Calculated properties

[r2SCANh] Zn4Ta2O9 in #165: magnetic moment = 0.00 μB/atom
[r2SCAN+rVV10] Sc2ZrAs2Se in #71: magnetic moment = 0.00 μB/atom
[r²SCAN] Ti4Ru7As6 in Im-3m (remark: the magnetic order is undecided): magnetic moment = 0.00 μB/atom
[r²SCAN] Mg6Zn3Ga in P63mc: magnetic moment = 0.00 μB/atom
[r2SCAN+rVV10] W3O6(P2O7) in #38: magnetic moment = 0.00 μB/atom
[r²SCAN] ZnC2 in #136: magnetic moment = 0.00 μB/atom
[HSE06+D3] ordered ZnTe0.8Se0.2 in #156: magnetic moment = 0.00 μB/atom
[r2SCAN+rVV10] HgGe3Si4As2 in #5: magnetic moment = 0.00 μB/atom
[r2SCAN+rVV10] Ag4Pd4Au2Po4Te7 in P-3m1: magnetic moment = 0.00 μB/atom
[r²SCAN] AuO in P42/mmc: magnetic moment = 0.00 μB/atom
[r²SCAN] MoGaGe2 in #136: magnetic moment = 0.00 μB/atom
[r2SCAN+rVV10] AgBe3AlTe5 in #1: magnetic moment = 0.00 μB/atom
[r²SCAN] Ti6IrNbO16 in #12: magnetic moment = 0.00 μB/atom
[r²SCAN] pyrite-type ZnSe2 in Pa-3: magnetic moment = 0.00 μB/atom
[r²SCAN] LuMo5ReSe2S6 in #1: magnetic moment = 0.00 μB/atom
[HSE06] ordered Zr0.5Ti0.5RuRhAl in #160: magnetic moment = 0.00 μB/atom
[HSEsol] wurtz-stannite Ag2CdGeS4: magnetic moment = 0.00 μB/atom
[r²SCAN] Ge4O3Se5 in #3: magnetic moment = 0.00 μB/atom
[HSE06] CsSn2As3 in #115: magnetic moment = 0.00 μB/atom
[r²SCAN] Au2SnSb in #59: magnetic moment = 0.00 μB/atom
[r²SCAN] Mn2C in Pnnm: magnetic moment = 1.77 μB/atom
[r²SCAN] Mo2S in #129: magnetic moment = 0.00 μB/atom
[r2SCAN+rVV10] TiWO4 in #12: magnetic moment = 0.00 μB/atom
[r²SCAN] SrPt2As2 in #139: magnetic moment = 0.00 μB/atom